DFT results

crystal; space group; theory; remark; result
orthorhombic Ta₂NiP; Amm2; r²SCAN; -; "absorption of a small sphere in water (400 to 700 nm) 12 μm²/μm³; absorption of a small sphere in water (700 to 1350 nm) 4.2 μm²/μm³"
tetragonal Ag₆Al; I4/mmm; r²SCAN; metallic, and in good metals electrons carry most of the heat; "bulk over shear modulus 3.45; longitudinal sound speed 3.93 km/s; transverse sound speed 1.80 km/s; mean sound speed 2.03 km/s; Debye temperature 235 K; minimum lattice thermal conductivity 0.63 W/(m K)"
hexagonal Ta₄GeC₂S; P-6m2; r²SCAN; -; "plasma frequency 4.96 eV; rms Fermi velocity 5.89 ×10⁵ m/s; resistivity times mean free path 12.8 ×10⁻¹⁶ Ω m²; lowest plasma frequency 4.85 eV; highest plasma frequency 5.02 eV; resistivity times mean free path along best axis 12.3 ×10⁻¹⁶ Ω m²"
Ba4Sn5Ge2; P2/m; r²SCAN; -; "wavelength (dip in reflectance) 500 nm; reflectance (dip in reflectance) 44 %"
monoclinic CaY₂Pd₄Ga₂; C2/m; r²SCAN; -; "interband ε2 (0.5 eV) 90; interband ε2 (0.75 eV) 58; interband ε2 (1 eV) 38; interband ε2 (1.25 eV) 26; interband ε2 (1.5 eV) 15; interband ε2 (2 eV) 9.5"
hexagonal CaLaPd₄Al₂; P-6m2; r²SCAN; -; "unscreened plasma energy of free electrons 5.05 eV; least unscreened plasma energy over polarisations 4.26 eV; lowest plasmon 11.66 eV; plasmonic quality −ε1/ε2 at 633 nm 0.74; sunlight absorbed by an opaque piece 35 %; daylight through a 10 nm film 48 %"
BiMgIn2O6; R3; r²SCAN; -; "electron density of states mass 0.53 m_e; effective density of conduction states at 300 K 9.7e+18 per cm³; distance to the next conduction band of its spin 2.89 eV; hole mass 10 m_e; hole density of states mass 22 m_e; effective density of valence states at 300 K 2.7e+21 per cm³"
tetragonal SrMg₄Sn₃; P4/mmm; r²SCAN; -; "shear modulus 28.4 GPa; Young's modulus 70.2 GPa; Poisson ratio 0.23; density 4.12 g/cm³; hydrostatic bulk modulus 44.1 GPa; universal anisotropy index 0.23"
Ca3CoGa3Ge2; P-62m; r²SCAN; -; states at the Fermi level 0.33 per eV per atom
Mn3O4F2; P21/c; r2SCAN+U shifted to the HSE06 gap; -; "refractive index at long wavelengths 2.61; electronic permittivity 6.80; refractive index at 589 nm 4.09; birefringence at long wavelengths 0.242; birefringence at 589 nm 2.592; onset of direct absorption at 1 per μm 1.86 eV"
Rh3IrAl4; Pmmm; r²SCAN; -; "nearest neighbours (Rh–Al) 2.57 Å; nearest neighbours (Ir–Al) 2.58 Å"
orthorhombic Cu₃Au₄Ga; Cmmm; r²SCAN; -; states at the Fermi level 0.29 per eV per atom